Calculations on Cs4ZnCdSb2H2 (Pm) with DFT (PBEsol) yield an average Cd nearest-neighbor distance of 1.842 angstrom and an average Zn nearest-neighbor distance of 1.685 angstrom.